Computed values

Compound, Symmetry, System, Method, Remark, Result
amorphous In-Ga-Zn oxide (In:Ga:Zn = 5:1:6), -, "O atom (bonded to 4 In and 1 Zn at 2.05 to 2.63 Å), defect-free, quenched sample 3", r2SCAN with semicore states, such values missed their lab check; a learned potential made the glass, ¹⁷O quadrupolar coupling constant C_Q 1.15 MHz
GeSi3, "P-4m2, #115", "Ca_Si, ordered alloy, host site 2g (neighbors: 2 × Si, 2 × Ge, ⟨d⟩ = 2.38 Å)", DD-RSH-CAM, may be too deep; this method missed its lab check, acceptor ionization energy (0/-) 0.42 eV; trap depth Ec − Et (0/-) 0.47 eV
transition state 3 for aqueous-phase rupture of the Si–N bond by HF2⁻ in a Si(NH2)2F-NHSiH3 cluster representing silicon nitride, -, "6 further explicit waters, etchant at 1 mol/L, associative path; at this point: H transfer", B3LYP-D4/C-PCM, -, Si-N bond distance (bond to the leaving group) 1.813 Å; unsigned wavenumber of the imaginary mode 895 cm-1
sapphire (Al2O3), -, "P_Al, charge +2, atom: O with 1 P at 1.69 Å and 3 Al at 1.96 to 2.24 Å, 1.7 Å from the defect", r2SCAN ΔSCF, such values missed their lab check, change in oxygen 1s binding energy from its perfect-crystal value 1.68 eV; initial-state term of ΔEB(O 1s) (defective minus perfect crystal) 1.90 eV; final-state term of the O 1s CLS (referenced to the defect-free bulk) -0.22 eV
the asymmetric 43.2° grain boundary (5 -8 4)/(-10 -2 1) (Σ35) in L12 Al3Lu, -, -, LAK + Landauer transport, the same calculation in r2SCAN missed its lab check on pure metals' clean boundaries; a form of nearly equal energy has another resistance, "specific resistance 1.88 fΩ m²; average electron reflection coefficient, incident from the (5 -8 4) grain 50.7 %; average electron reflection coefficient, incident from the (-10 -2 1) grain 52.5 %; specific Landauer conductance (per unit area) 0.2739 ×10¹⁵ S/m²"
Cl substituting for Si at the coincidence interface of tetragonal MoSi2(110) with β-Si3N4(0001), -, "substituting for Si 3.4 Å from the interface plane, one solute atom per 0.53 nm², matched at 3:1 surface cells, rotated by 29.9°, Si3N4 strained by 3.1% and 2.8%", r2SCAN, "not checked against measurements; an idealized interface, with no sites tried inside the Si3N4", segregation energy relative to a substitutional site in bulk MoSi2 (negative = favorable segregation) -1.88 eV
gaseous P(SH), -, name: (sulfanyl)phosphorus, B2GP-PLYP-D3(BJ)//ωB97X-D3(BJ), not checked against measurements; a ground state's spin is unsure, ionization energy without geometry relaxation 8.37 eV; first adiabatic ionization energy 8.24 eV; EA (vertical) 1.17 eV; adiabatic electron affinity 1.26 eV
the sublimation 1/2 In2(C7H13N2)2(Me)4(s) → InC9H19N2(g) (C7H13N2 has SMILES CC(C)[N-]C1=NCCC1), -, "molecular crystal, space group P21/c, 2 formula units per primitive cell, hypothetical packing copied from the Al analogue", r2SCAN-D4//rev-vdW-DF2, "the same calculation in rev-vdW-DF2 missed its lab check on differences between like compounds; the real compound may be bridged, and far less volatile", "ΔE_sub (static, no vibrations) 109.0 kJ mol⁻¹; sublimation enthalpy at 298 K from the static energy with a −2RT correction 104.0 kJ mol⁻¹"
interstitial H in amorphous Ga-Zn oxide (Ga:Zn = 2:1), -, 168-atom sample no. 3, r2SCAN + transition-state theory, "a learned potential made the glass; the activation energy is too high, to judge by measurements", log₁₀(D / cm² s⁻¹) in charge state +1 at 100 °C -18.5; log₁₀(D / cm² s⁻¹) in charge state +1 at 200 °C -14.9; log₁₀(D / cm² s⁻¹) in charge state +1 at 300 °C -12.6; log₁₀(D / cm² s⁻¹) in charge state +1 at 400 °C -11.0
one H2 molecule on free-standing monolayer h-BN with a single B vacancy, -, -, rev-vdW-DF2 on r2SCAN+rVV10 geometries, r2SCAN+rVV10 missed its lab check on the few such cases measured; the molecule can also react with the sheet, adsorption energy E_ads in the physisorbed state (negative when bound) -0.068 eV
the gas-phase dissociative ionization e⁻ + AsO(OH)2 → As(OH)2 + O⁺ + 2 e⁻, -, -, PBE0-D3(BJ)//ωB97X-D3(BJ), not checked against measurements, thermochemical reaction threshold ΔE(0 K) 17.39 eV
bimolecular oxidative-addition reaction between Pt(CH3)2(CO)2(g) and SiH4(g) producing PtH(SiH3)(CH3)2(CO)2(g), -, -, transition-state theory with Eckart tunneling on CCSD(T)//ωB97X-D3(BJ), "the same calculation in ωB97M-V missed its lab check on rates; may be far slower at low pressure; its basis overbinds saddles with such heavy atoms, so the barrier is probably too low", decadic logarithm of the reaction rate constant in cm³ per molecule per second at 100 °C in the high-pressure limit -25.7; decadic logarithm of the reaction rate constant in cm³ per molecule per second at 200 °C in the high-pressure limit -23.1; decadic logarithm of the reaction rate constant in cm³ per molecule per second at 300 °C in the high-pressure limit -21.4; decadic logarithm of the reaction rate constant in cm³ per molecule per second at 400 °C in the high-pressure limit -20.2
single interstitial Na atom in a-Al2O3, -, "charge q = +1, average of all cells", r2SCAN+rVV10 on r2SCAN geometries, not checked against measurements; a learned potential made the glass; a lower path may be missing, barrier to diffuse 10 Å from its lowest-energy site 2.83 eV
low-density amorphous InGaZnO4 (5.53 g/cm³), -, "H atom (neighbours In at 1.81 Å (which has 4 O), Zn at 1.83 Å (4 O); nearest O at 2.47 and 2.67 Å) at an O vacancy holding two H (charge 0; as two H on metals; the missing O was bonded to 4 In; nearest metals In at 2.1 Å, In at 2.3 Å, In at 2.3 Å, In at 2.5 Å and Zn at 3.5 Å)", LAK on r2SCAN geometries, "such values missed their lab check, which had only other elements; a learned potential made the glass; the structure isn't a minimum in HSE06", ²H C_Q 0.066 MHz; η (EFG) 0.12
clean (111) surface of rhodium, -, "O atom (bonded to C, and to Rh of the surface) of intact adsorbed acetic acid, adsorbate coverage of 1.01 per nm²", PBEsol ΔSCF on r2SCAN+rVV10 geometries, -, "binding energy of the O 1s photoemission line (zero at the Fermi level, calibrated using one measured line) 532.13 eV"
SiMe3Cl adsorbed on bare monoclinic WO3(001), -, 0.92 intact molecules per nm², r2SCAN+rVV10, not checked against measurements, ΔE_ads (negative means binding) -0.80 eV
gas-phase reaction La(OMe)3 + H2O → La(OH)(OMe)2 + MeOH, -, -, ωB97M(2)//PBE0-D3(BJ), not checked against measurements; the saddle lies below the separated products; the reactants first form a complex; the barrier from the reactants' complex may be much higher, "ΔH‡ (298 K), one step, relative to separated reactants -63.4 kJ mol⁻¹"
Si2H6* → SiH3SiH2* + H* on Ir(111) precovered with 7.8 Si/nm², -, slab cell with a surface area of 1.03 nm², optB88-vdW//rev-vdW-DF2, not checked against measurements, ΔEr (each adsorbed species calculated separately) -1.02 eV
amorphous Si3N4 with 4.3 NH2 and 4.3 NH per nm², -, "reaction Hhfac → hfac* + H* (by O-H scission, opening one of the surface's Si-N bonds; Hhfac = hexafluoroacetylacetone (enol)), 1.16 nm² cell", r2SCAN+rVV10, one patch of a glass that a learned potential made; the slab has a lower form, dTS(H–N) of the bond formed in the reaction 1.01 Å; dTS(O–Si) of the bond formed in the reaction 1.75 Å; dTS(O–H) of the bond cleaved in the reaction 2.01 Å; dTS(N–Si) of the bond cleaved in the reaction 2.65 Å; lower bound for the imaginary normal-mode frequency of the first-order saddle point 122 cm-1
"MoF6* dissociation to MoF5* + F* over F-precovered (9.7 nm⁻²), Si-terminated tetragonal MoSi2(112)", -, slab cell with a surface area of 1.24 nm², r2SCAN+rVV10//rev-vdW-DF2, "the same calculation in rev-vdW-DF2 missed its lab check on clean surfaces' barriers; the barrier may be too high, as the path starts above the reactants' lowest state; the surface itself rearranges; the layer rearranges into a higher form than its reference, and a lower one may exist; may include a further rebuilding of the surface; the clean surface's value is doubtful", "change in transition-state energy from the clean surface, with both energies relative to the gas 1.83 eV"
4H-SiC, P63mc, "Hf on Si's site, 4H polytype, charge 0, on the Si site with 4 C at 1.88 to 1.89 Å, atom: Si with 4 C at 1.88 to 1.92 Å, 4.9 Å from the defect", PBEsol ΔSCF on r2SCAN geometries, such values missed their lab check; the frozen core may make Si's shifts 10 to 20% too large, silicon 2p core-electron binding energy minus its value at the same site in the defect-free lattice 0.12 eV; Si 2p core-level binding energy shift relative to the average over Si sites in the perfect crystal 0.10 eV
zinc-blende GaAs, F-43m, "P on As's site, neutral, 1e20 defects/cm³", PBEsol (partly with r2SCAN force constants) + T-matrix and Boltzmann transport, the same calculation in r2SCAN missed its lab check, suppression of the phonon thermal conductivity at 300 K 10 %; increase in thermal resistivity at 300 K 3.2 m K/kW
α-quartz SiO2(0001) with 9.7 geminal silanols per nm², -, "C atom (in C8H25N4Zr; bonded to 3 H and N; one of 8 alike) of reacted Zr(NMe2)4 (turned into C8H25N4Zr (with H from the slab, on O)), coverage 0.70 per nm²", HSE06 ΔSCF on r2SCAN+rVV10 geometries, not checked against measurements; other products may be lower, C 1s binding energy shift with respect to C bound to 3 H and one N in gas-phase TDMAZr -0.14 eV
amorphous In-Ga-Zn oxide (In:Ga:Zn = 1:2:1), -, "O atom (bonded to 1 In, 1 Ga and 1 Zn at 1.87 to 2.20 Å), defect-free, quenched sample 1", r2SCAN with semicore states, such values missed their lab check; a learned potential made the glass, ¹⁷O quadrupolar coupling constant C_Q 4.53 MHz